DFT results

Crystal  Case  Theory  Remark  Log10 of the Eyring rate per bond in s⁻¹ (80 °C, 1 mol/L of etchant)
aqueous-phase scission of the tin–oxygen bond in Sn(OH)3-OSn(OH)3 (a molecular model for SnO2) by the F⁻ ion  3 additional explicit water molecules, 1 M etchant, pathway in which the metal first binds the incoming group  LC-ωPBE-D3(BJ)/SMD//B3LYP-D4  this method missed its lab check; the change with temperature is unreliable; the metal has fewer neighbors than in many solids, so may react far more easily than its film; the metal may hold too few waters; ωB97M-V's barriers on metals are below measured ones; forms with a further bridge, which can be much lower, were left out  5.7